LDA gives orthorhombic Al₄GaNP₄ (Imm2) a calculated electronic band gap of 0.5 eV. PBEsol predicts that cubic Ru₂Si (Fm3̄m) has a calculated electronic band gap of 0.0 eV. HISS predicts that tetragonal Ba₂V₂O₅ (P4/mmm) has a calculated electronic band gap of 0.0 eV. TPSS gives Ti₂InN MAX phase (+1.5% biaxial strain in the (0001) plane) a calculated electronic band gap of 0.0 eV. Measurements on unstrained Ti2InN (Cr2AlC type, P63/mmc) find a band gap of 0 eV (a metal, no gap). HSE12 gives tetragonal Zr₄CoNi (I422) a calculated electronic band gap of 0.0 eV. CAM-B3LYP predicts that alpha-tin(II) diphosphate has a calculated electronic band gap of 7.6 eV. HSE06 gives hexagonal Pt₂Sn (P6₃/mmc) a calculated electronic band gap of 0.0 eV. r²SCAN gives tetragonal HfTi₅Sn₄ (P4/m) a calculated electronic band gap of 0.0 eV. PBEsol gives PbSr4O5 (C2/m) a calculated electronic band gap of 2.9 eV. optB88-vdW gives carbon dioxide-III a calculated electronic band gap of 6.7 eV. HSE12 gives triclinic C₄H₂₀Cl₆Ir₂O₆ (P1̄) (+3% uniaxial strain along [100], other dimensions held) a calculated electronic band gap of 4.3 eV. LDA predicts that Sn2NbPbO6 (P4mm) has a calculated electronic band gap of 0.0 eV. r²SCAN predicts that rhombohedral PbNiC₂O₆ (R3̄m) (at 2.5 GPa) has a calculated electronic band gap of 2.3 eV. r2SCAN+SOC gives Ta4TiCrFe2 (P4/mmm) a calculated electronic band gap of 0.0 eV. PBEsol predicts that InGaZnO4 (R3m) (+1.5% shear strain between [11-20] and [1-100]) has a calculated electronic band gap of 1.1 eV. As measured, unstrained InGaZnO4 (phase not stated) has a band gap of 3.4 eV. DD-RSH-CAM predicts that IrC6N6H3 (P-31m) has a calculated electronic band gap of 9.3 eV.